compound; symmetry; functional; result
Fr2NaTbI6; Fm-3m, #225; r2SCAN+rVV10; "density of states effective mass for electrons 4.3 mₑ; conduction-band effective DOS at room temperature 2.2e+20 cm^-3; energy separation to the next conduction band 0.00 eV; mh 1.3 mₑ; density of states effective mass of holes 5.4 mₑ; effective density of states in the valence band at room temperature 3.1e+20 cm^-3"
C10H10N2O3; P2_1, #4; r2SCAN+rVV10; "density of states effective mass for electrons 7.7 mₑ; conduction-band effective DOS at room temperature 5.3e+20 cm^-3; energy separation to the next conduction band 0.00 eV; mh 3.2 mₑ; density of states effective mass of holes 6.9 mₑ; effective density of states in the valence band at room temperature 4.6e+20 cm^-3"
AmB4O7; Pmn21; r2SCAN; "density of states effective mass for electrons 0.62 mₑ; conduction-band effective DOS at room temperature 1.2e+19 cm^-3; energy separation to the next conduction band of the same spin 0.41 eV; exchange splitting between the conduction band minima of the two spin channels 0.91 eV; density of states effective mass of holes 19 mₑ; effective density of states in the valence band at room temperature 2.1e+21 cm^-3"
RbHS3; P2_1, #4; r2SCAN+rVV10; "density of states effective mass for electrons 4.0 mₑ; conduction-band effective DOS at room temperature 2e+20 cm^-3; energy separation to the next conduction band 0.15 eV; mh 2.7 mₑ; density of states effective mass of holes 4.9 mₑ; effective density of states in the valence band at room temperature 2.7e+20 cm^-3"
Cs2IBr; R-3m, #166; r2SCAN+rVV10; "density of states effective mass for electrons 0.37 mₑ; conduction-band effective DOS at room temperature 5.6e+18 cm^-3; energy separation to the next conduction band 1.57 eV; mh 5.2 mₑ; density of states effective mass of holes 7.8 mₑ; effective density of states in the valence band at room temperature 5.4e+20 cm^-3"
KMnCl3; Pnma, #62; r2SCAN+U; "density of states effective mass for electrons 2.2 mₑ; conduction-band effective DOS at room temperature 7.9e+19 cm^-3; energy separation to the next conduction band of the same spin 0.00 eV; mh 4.4 mₑ; density of states effective mass of holes 6.7 mₑ; effective density of states in the valence band at room temperature 4.4e+20 cm^-3"
C6H14N4O6Zn; P-1, #2; r2SCAN+rVV10; "density of states effective mass for electrons 2.4 mₑ; conduction-band effective DOS at room temperature 9.4e+19 cm^-3; energy separation to the next conduction band 0.09 eV; density of states effective mass of holes 17 mₑ; effective density of states in the valence band at room temperature 1.8e+21 cm^-3; energy offset between the first and second valence bands 0.03 eV"
RbYSe2; P6_3/mmc, #194; r2SCAN+rVV10; "density of states effective mass for electrons 1.4 mₑ; conduction-band effective DOS at room temperature 4e+19 cm^-3; energy separation to the next conduction band 0.20 eV; mh 0.89 mₑ; density of states effective mass of holes 2.9 mₑ; effective density of states in the valence band at room temperature 1.2e+20 cm^-3"
K2PuO2F4; C2/m, #12; r2SCAN; "density of states effective mass for electrons 21 mₑ; conduction-band effective DOS at room temperature 2.3e+21 cm^-3; energy separation to the next conduction band of the same spin 0.23 eV; exchange splitting between the conduction band minima of the two spin channels 0.37 eV; mh 46 mₑ; density of states effective mass of holes 20 mₑ"
Ni(OH)Cl; R3m, #160; r2SCAN+U+rVV10; "density of states effective mass for electrons 9.7 mₑ; conduction-band effective DOS at room temperature 7.6e+20 cm^-3; energy separation to the next conduction band of the same spin 0.40 eV; mh 2.3 mₑ; density of states effective mass of holes 5.2 mₑ; effective density of states in the valence band at room temperature 3e+20 cm^-3"
C40H24CuN6O6; P-1, #2; r2SCAN+rVV10; "density of states effective mass for electrons 9.1 mₑ; conduction-band effective DOS at room temperature 6.9e+20 cm^-3; energy separation to the next conduction band of the same spin 0.69 eV; exchange splitting between the conduction band minima of the two spin channels 0.69 eV; mh 4.2 mₑ; density of states effective mass of holes 3.9 mₑ"
C2H4CuN8O2; P-1, #2; r2SCAN+rVV10; "density of states effective mass for electrons 5.4 mₑ; conduction-band effective DOS at room temperature 3.2e+20 cm^-3; energy separation to the next conduction band of the same spin 0.01 eV; exchange splitting between the conduction band minima of the two spin channels 2.38 eV; mh 9.1 mₑ; density of states effective mass of holes 7.6 mₑ"